First-principles data

Task: estimate the BEEF-vdW result for Lu$_{7}$CsSe$_{11}$ (Cmce, No. 64).
Answer: formation energy -1.80 eV per atom